Computed values

Experiment gives Ni3Al (Pm-3m) a Poisson's ratio of 0.305 (polycrystal, 298 K). Within GGA-PBEsol, D022 trinickel aluminide is found to have an elastic constant C13 of 186.7 GPa, an elastic constant C33 of 231.5 GPa, an elastic constant C44 of 136.6 GPa, a Poisson's ratio (Hill average) of 0.331, a longitudinal speed of sound in a polycrystal of 6.280 km/s and a transverse speed of sound in a polycrystal of 3.159 km/s.
Ga2In (I4/mmm, tetragonal) (ε_biax = +2% in the (001) plane) was studied in r²SCAN (remark: doubtful: the k-mesh, or the interpolation on it, may be too coarse), where its lattice constant c equals 10.77 Å, its density equals 6.592 g/cm³, its mean distance to the nearest neighbour equals 2.936 Å, its shortest distance from Ga to its first shell of neighbours equals 2.837 Å, its longest distance from Ga to its first shell of neighbours equals 3.449 Å and its strain normal to the (001) plane equals -1.907 %.
Within HSE, CdSSnTe (P1, triclinic) is found to have a calculated band gap of 0.00 eV.
Within LC-ωPBE, Al2S2Se (I4_1md, tetragonal) is found to have a calculated smallest direct gap of 8.773 eV.
Within PET-OMat-S+D3(BJ) (machine-learned potential), mercurous azide (P2_1/c, monoclinic) (pressure: 2 GPa) is found to have a volume of 15.7 Å³/atom.
Within DFT-LDA, BiCsF4 (C2, monoclinic) (remark: doubtful) is found to have a volume of 18.7 Å³/atom.
Within MS-B86bl, CuGa4Rh5 (P4/mmm, tetragonal) is found to have a density of states within about 0.2 eV of the Fermi level of 0.331 states/eV per atom.
AuRu2Y3 (P4/mmm, tetragonal) was studied in PET-OMat-S (machine-learned potential), where its energy of formation equals -0.52 eV/atom.